Simulation summary

- Ta2MnFeRu4 (space group I4/mmm): hybrid DFT (HSE06) volume 15 Å^3/atom
- AsOF (space group Pna2₁, no. 33), under uniaxial strain of +3% in the [001] direction: r2SCAN+D3(BJ) volume 17 Å^3/atom
- HgMg₃Te₂Se₂ (space group Amm2, no. 38): DFT-LDA (remark: doubtful) average high-frequency dielectric constant 7.047, orientationally averaged refractive index in the long-wavelength limit 2.655
- tetragonal platinous sulfide, under uniaxial strain of +1% in the [100] direction: DFT-LDA strain-induced change in total energy 0.865 meV atom⁻¹, uniaxial stress σ (positive in tension) 1.560 GPa